Simulation summary

Crystal & Space group & Case & Functional & Remark & Mean Fermi velocity [10⁵ m/s] \\
\hline
cubic Cu₃Li & Pm3̄m, #221 & sheared by +1.2% between the [110] and [001] axes & HSE & doubtful & 9.535 \\
PdInAgCu & P4mm & on the lattice of PdAuAgCu & HSE & doubtful & 8.968 \\
ZrSe & P4/nmm & on the lattice of ZrS & WC & doubtful & 4.413 \\